monoclinic NH4CrCl3 (Cc)
functional: r2SCAN+rVV10
calculated minimum vertical gap between the valence and conduction bands: 0.22 eV

triclinic Ca2Ge2O6(O2) (P-1)
functional: r²SCAN
net magnetization: 0.00 μB per atom

Cs2EuO2 (P-3m1)
functional: r²SCAN
mass per unit volume: 5.07 g/cm^3
energy above the convex hull of competing phases: 28 meV/atom
cohesive energy per atom: 3.80 eV/atom
density of states at the Fermi level: 0.93 per eV per atom

monoclinic LaTi3O6 (Cm)
functional: r2SCAN+U
atomic volume: 11.8 Å3/atom

tetradymite-type Bi2Te2Se
functional: rev-vdW-DF2
atomic volume: 32.9 Å3/atom

trigonal MgAlSb (P3m1)
functional: r2SCAN+rVV10
E_f: -0.27 eV/atom

tetragonal BaV2Se4 (I422)
functional: r²SCAN
net magnetization: 0.00 μB per atom

tetragonal ordered Ba0.5Ca0.5SnSb2 (P4/mcc)
functional: r²SCAN
net magnetization: 0.00 μB per atom